DFT results

crystal & symmetry & case & method & result \\
\hline
monoclinic NiPd$_2$PtSi$_4$ & Pm & uniaxially strained by +1% along [100] & DFT (PBEsol) & longest Pd bond length in the first coordination shell 2.864 Å; mean lateral strain ε$_{lat}$ -0.327 % \\
orthorhombic Sn$_8$AuPd & C222 & uniaxially strained by +1.5% along [010] & DFT-LDA & longest Pd bond length in the first coordination shell 2.771 Å; mean lateral strain ε$_{lat}$ -0.506 % \\
monoclinic NiPdGeSi & Pm & uniaxially strained by -2% along [100] & r2SCAN meta-GGA & longest Pd bond length in the first coordination shell 2.986 Å; mean lateral strain ε$_{lat}$ 0.761 % \\
monoclinic Pt$_3$PdTe$_4$ & Cm & ε$_{biax}$ = +2% in the (010) plane & PBE+D3(BJ) & longest Pd bond length in the first coordination shell 2.730 Å; strain perpendicular to the (010) plane -1.895 % \\